Computed values

Ca$_{4}$SeTe$_{3}$ (Cmmm), +3% uniaxial strain along [010], other dimensions held by HSE12s => theoretical VBM–CBM gap 2.42 eV
Ru$_{3}$PtCu$_{2}$Al$_{6}$ (I4mm) by TM => density of electronic states g(E) within roughly 0.4 eV on either side of the Fermi level 0.306 states/eV per atom